{"formula": "surface-fluorinated monoclinic HfO₂(001) bearing 7.6 bridging fluorine atoms per square nanometer", "case": "C atom (bonded to 2 H, C and S) of intact adsorbed EtSH, surface coverage 0.95 nm⁻²", "xc": "r2SCAN on r2SCAN+rVV10 geometries", "remark": "one of several forms of this termination; the surface is metastable, as it has a lower form", "ground-state Bader charge of C [e]": -0.05, "final-state Bader charge of C, including the core-hole charge [e]": -1.07, "increase in the adsorbate's Bader electron population with the core hole (an overestimate of the charge transfer)": 0.13}
{"formula": "TiN/o-ZrO₂/TiN stack in short circuit ((001)-oriented Pca2_1 film, Ti-terminated (111) electrodes)", "case": "8 cation planes thick, rock-salt TiN strained to fit the film, abrupt single-domain model, polarization counted from cubic fluorite, with 1/2 N added for each outermost cation at its top interface, at the top electrode", "xc": "r2SCAN+rVV10", "remark": "this method missed its lab check; a band edge is near the Fermi level in r2SCAN+rVV10, so carriers may spill into the film; electrons in the film probably pin an interface's barrier; includes any change in the interface's bonding", "change in electron Schottky barrier height on polarization reversal (P away from minus toward the electrode) [eV]": 0.41}
{"formula": "gaseous AcOnBu", "case": "name: butyl acetate", "xc": "binary-encounter-Bethe (BEB) theory on G0W0 levels//ωB97X-D3(BJ)", "remark": "not checked against measurements", "position of the maximum in the electron ionisation cross-section [eV]": 80}
{"formula": "conversion of [TeO(OH)₂(H₂O)] to [Te(C₆H₆O₇)(OH)₂(H₂O)] in water with uptake of C₆H₈O₇ and release of H₂O", "case": "ligand, in any protonation state: citrate", "xc": "PBE0-D3(BJ)/SMD//B3LYP-D4 with no outer waters", "remark": "not checked against measurements, and ωB97M-V/SMD's mean absolute error on binding constants is 9.3 log units", "log10(Keq) at T = 25 °C": 5.6}
{"formula": "Ru", "sg": "#194", "case": "cleavage through a sheet of Cr on Ru sites in the (0001) plane, Cr areal density 3.95 nm⁻², i.e. 1 per 4 in-plane primitive cells, uncharged cell, interlayer spacing 2.13 Å at the cut", "xc": "DFT (r2SCAN)", "remark": "r2SCAN probably overstates the clean faces' magnetism", "maximum local magnetic moment at a rigid opening of 0.25 Å [μB]": 2.38, "maximum local magnetic moment at a rigid opening of 0.45 Å [μB]": 2.54, "maximum local magnetic moment at a rigid opening of 0.55 Å [μB]": 2.60, "maximum local magnetic moment at a rigid opening of 0.65 Å [μB]": 2.64, "maximum local magnetic moment at a rigid opening of 0.9 Å [μB]": 2.71, "maximum local magnetic moment at a rigid opening of 1.4 Å [μB]": 2.78}
{"formula": "H/Ge(110) at a coverage of one H on every top-layer Ge atom", "case": "etch step (*Ge)(*GeH)2GeF + HF(g) → (*GeH)2GeF2 + *GeH (HF breaking the Ge-Ge back bond), supercell cross-section 1.36 nm²", "xc": "r2SCAN+rVV10", "remark": "its k-points omit Γ, so the gap may be too wide", "vacuum-aligned HOMO level of the starting slab [eV]": -5.18, "E_LUMO − E_vac of the slab before reaction [eV]": -3.05}
{"formula": "amorphous In-Ga-Zn oxide (In:Ga:Zn = 3:1:2)", "case": "O atom (bonded to 2 In and 2 Zn; 3.50 Å from the defect) at an O vacancy (charge +2; the missing O was bonded to 3 In; nearest metals In at 2.5 Å, In at 2.6 Å, In at 3.0 Å, Zn at 3.2 Å and Zn at 3.4 Å)", "xc": "HSE06 on r2SCAN geometries", "remark": "such values missed their lab check; a learned potential made the glass", "C_Q (e²qQ/h) of ¹⁷O [MHz]": 4.14}
{"formula": "SiC", "sg": "#216", "case": "F on C's site at the C core of the Lomer edge dislocation, Burgers vector 1/2⟨110⟩, line along ⟨110⟩, glide plane (001), core structure: 5/7 ring, one defect per 12.3 Å of line", "xc": "HSE06 on r2SCAN geometries", "remark": "the same calculation in r2SCAN missed its lab check in Si; may be much too strong, as the cell's other dislocations add to the shear; the crystal between the cell's cores is strongly sheared", "binding energy to the dislocation (positive = attractive) for a mid-gap Fermi level, charge state +1 at the core and +2 in the bulk [eV]": 2.26, "defect–dislocation binding energy for q = +3, positive for attraction [eV]": 1.09, "defect–dislocation binding energy for q = +1, positive for attraction [eV]": 2.38}